First-principles data

1. Nb4Mo [I4/m], (110) surface, 15.4 Å film: mBEEF (remark: doubtful: it includes the strain energy of another functional's geometry) surface energy σ 2.40 J/m^2
2. Hf₂ZrNbN₄ [No. 119], (100) surface plane, film thickness 6.7 Å: DFT (PBEsol) surface energy σ 1.65 J/m^2
3. Nb₂MnPd [No. 123], (110) surface plane, film thickness 8.1 Å: BLYP (remark: doubtful: it includes the strain energy of another functional's geometry) surface energy σ 1.59 J/m^2
4. Ga3NPSb [Imm2], (100) surface, 7.3 Å film: DFT (PBEsol) surface energy σ 0.49 J/m^2
5. La₂Sc₂Sb₂P [No. 139], (100) surface plane, film thickness 9.6 Å: r2SCAN+SOC (remark: doubtful: it includes the strain energy of another functional's geometry) surface energy σ 0.80 J/m^2
6. VMoP₂ [No. 164], (101̄0) surface plane, film thickness 8.1 Å: PET-MAD-S 1.6 (machine-learned potential) surface energy σ 1.74 J/m^2
7. CoGaGe [No. 216], (110) surface plane, film thickness 7.9 Å: HSE06 hybrid DFT (remark: doubtful: it includes the strain energy of another functional's geometry) surface energy σ 1.35 J/m^2
8. D019 MoIr₃, (0001) surface plane, film thickness 6.6 Å: PET-OMAD-S (machine-learned potential) surface energy σ 2.80 J/m^2